{"formula": "Al1 Co2 Ge1", "sg": "P4/mmm, no. 123", "xc": "DFT-PBEsol", "longitudinal speed of sound in a polycrystal [km/s]": 6.360, "transverse speed of sound in a polycrystal [km/s]": 3.385, "elastic Debye temperature [K]": 499.8}
{"formula": "Cs2MoOBr5", "sg": "I4mm", "case": "-3% biaxial strain in the (001) plane", "xc": "hybrid DFT (HSE06)", "remark": "without LO-TO splitting", "top optical phonon [cm-1]": 1017}
{"formula": "ZrAuGe2", "sg": "P4/nmm", "xc": "DFT (LDA)", "density of states within about 0.2 eV of the Fermi level [states/eV per atom]": 0.410}
{"formula": "Nb2 Ru1 Ti2", "sg": "R-3m, no. 166", "xc": "WC", "remark": "doubtful: it includes the strain energy of another functional's geometry", "energy of mixing from Ti4Ru and Nb4Ru in the R-3m structure [meV/atom]": 46.71}
{"formula": "ordered V2Se0.25S0.75", "sg": "I4mm, no. 107", "xc": "rVV10", "density of states within about 0.4 eV of the Fermi level [states/eV per atom]": 0.812, "shear modulus (Hill average) [GPa]": 47.34, "Young's modulus (Hill average) [GPa]": 118.8, "highest zone-centre vibration of the computed cell [cm⁻¹]": 362.6, "energy of mixing from V2S and V2Se in the P4/nmm structure [meV/atom]": -0.745, "Poisson's ratio (Hill average)": 0.255}
{"formula": "Pt5 V1", "sg": "P4/mmm, no. 123", "xc": "PBEsol+DMFT", "largest lasting moment of a d shell in the paramagnet [μB]": 0.281, "largest instantaneous moment of a d shell [μB]": 1.900, "mass enhancement of the quasiparticles": 1.072}
{"formula": "ordered La5Mg0.5Cd0.5", "sg": "I4/mmm, no. 139", "xc": "MACE-MPA-0 (machine-learned potential)", "shear modulus (Hill average) [GPa]": 18.54, "Young's modulus (Hill average) [GPa]": 45.51, "elastic constant C11 [GPa]": 48.89, "elastic constant C12 [GPa]": 11.61, "elastic constant C13 [GPa]": 22.40, "elastic constant C33 [GPa]": 39.53}
{"formula": "ordered Sn0.5Ge0.5O2", "sg": "Pmn2_1, no. 31", "xc": "DFT (r2SCAN)", "remark": "without LO-TO splitting", "top optical phonon [cm-1]": 809}
{"formula": "Ba1 Sc2 Te4", "sg": "Cccm, no. 66", "xc": "DFT (r2SCAN)", "calculated smallest direct gap [eV]": 1.853}
{"formula": "Al8 Ca1 Cd1 O14", "sg": "C2, no. 5", "xc": "hybrid DFT (HSE06)", "energy of formation [eV/atom]": -2.99}
{"formula": "ordered Mg0.25Cd0.5Hg0.25Se0.25Te0.75", "sg": "Cm, no. 8", "xc": "mBJ", "calculated band gap [eV]": 1.33}
{"formula": "Cd1 Zr3", "sg": "Pm-3m, no. 221", "xc": "PBEsol+SOC", "density of states within about 0.2 eV of the Fermi level [states/eV per atom]": 0.920, "mean Fermi velocity [10⁵ m/s]": 2.879}
{"formula": "RbAgGaF6", "sg": "C2", "xc": "hybrid DFT (HSE06)", "remark": "doubtful: the average over energy may be far from the value at the Fermi level itself, and can even change the other way", "density of states within about 0.2 eV of the Fermi level [states/eV per atom]": 0.570}
{"formula": "Al2 As2 Ga1 N1", "sg": "Imm2, no. 44", "xc": "PET-OMAD-S (machine-learned potential)", "volume [Å³/atom]": 18.1}
{"formula": "H1 Mg1 P1 Ra1", "sg": "P3m1, no. 156", "xc": "DFT (r2SCAN)", "calculated smallest direct gap [eV]": 2.676}
{"formula": "Al1 In2 N1 P2", "sg": "P3m1, no. 156", "xc": "PET-MAD-S 1.6 (machine-learned potential)", "shear modulus (Hill average) [GPa]": 39.70, "Young's modulus (Hill average) [GPa]": 103.3, "elastic constant C11 [GPa]": 148.1, "elastic constant C12 [GPa]": 55.32, "elastic constant C13 [GPa]": 49.68, "elastic constant C33 [GPa]": 177.1}